## initially bare Si0.5Ge0.5(100), with buckled dimers (p(2×2)), after adsorbing 6.5 HF per nm², surface area of 1.23 nm² per cell
r²SCAN+rVV10 results
remark: a rebuilt layer, which a real surface needn't reach; one random arrangement of the alloy
broken back-bond count per simulation cell: 11

## N-adsorbed Cu(111) (θ = 13.7 N/nm², initially adsorbate-free surface), surface area of 0.66 nm² per cell
r²SCAN+rVV10 results
remark: a rebuilt layer, which a real surface needn't reach
broken back-bond count per simulation cell: 41

## initially bare bixbyite In2O3(111), after adsorbing 20.3 H per nm², 1.78 nm² cell
r²SCAN+rVV10 results
remark: a rebuilt layer, which a real surface needn't reach; electrons probably enter the slab's conduction band, so it's sensitive to the cell and method
broken back-bond count per simulation cell: 23

## Br-adsorbed Ir(111) (θ = 7.9 Br/nm², initially adsorbate-free surface), surface area of 0.76 nm² per cell
r²SCAN+rVV10 results
broken back-bond count per simulation cell: 0.0

## Cl-covered Si(100) at 10.2 Cl atoms/nm², starting from the clean p(2×2) buckled-dimer surface, surface area of 1.18 nm² per cell
r²SCAN+rVV10 results
remark: a rebuilt layer, which a real surface needn't reach
broken back-bond count per simulation cell: 5

## initially bare RuAl(110), after adsorbing 16.0 S per nm², 1.00 nm² cell
r²SCAN+rVV10 results
remark: a rebuilt layer, which a real surface needn't reach; r2SCAN+rVV10's magnetism here may be an artefact
broken back-bond count per simulation cell: 37

## TiN(100) slab, initially bare, with F surface coverage of 2.8 atoms per square nanometre, surface area of 0.71 nm² per cell
r²SCAN+rVV10 results
broken back-bond count per simulation cell: 0.0

## initially bare W(110), after adsorbing 3.5 O per nm², 0.85 nm² cell
r²SCAN+rVV10 results
broken back-bond count per simulation cell: 0.0

## monolayer MoS2 with 5.7 S per nm² replaced by Cl, surface area of 1.40 nm² per cell
r²SCAN+rVV10 results
remark: a rebuilt layer, which a real surface needn't reach
broken back-bond count per simulation cell: 8

## rearranged OH-bearing amorphous InGaZnO4 slab with 0.9 Br atoms per nm² in place of OH, surface area of 1.16 nm² per cell
r²SCAN+rVV10 results
remark: one patch of a glass that a learned potential made
broken back-bond count per simulation cell: 0.0

## reconstructed clean β-Ga2O3(010) surface after adsorption of 10.2 HBr molecules per nm², surface area of 1.37 nm² per cell
r²SCAN+rVV10 results
remark: a rebuilt layer, which a real surface needn't reach
broken back-bond count per simulation cell: 14

## OH-terminated α-cristobalite SiO2(101) (4.9 single Si-OH per nm²) after uptake of 0.6 HCl per nm², surface area of 1.63 nm² per cell
r²SCAN+rVV10 results
broken back-bond count per simulation cell: 0.0

## HBr/α-Al2O3(0001) adsorption system (10.2 molecules nm⁻², initially clean surface), surface area of 1.37 nm² per cell
r²SCAN+rVV10 results
remark: a rebuilt layer, which a real surface needn't reach
broken back-bond count per simulation cell: 26

## originally bare (10-10) face of wurtzite-type ZnO after uptake of 8.9 HCl molecules per square nanometer, surface area of 1.34 nm² per cell
r²SCAN+rVV10 results
remark: a rebuilt layer, which a real surface needn't reach
broken back-bond count per simulation cell: 12

## initially bare CoSi2(111), ending in a Si-Co-Si trilayer, after adsorbing 8.2 H per nm², surface area of 1.10 nm² per cell
r²SCAN+rVV10 results
broken back-bond count per simulation cell: 0.0

## a rearranged form of bare β-Si3N4(0001), after replacing 2 N by 3 O at 0.7 places per nm², 1.50 nm² cell
r²SCAN+rVV10 results
broken back-bond count per simulation cell: 0.0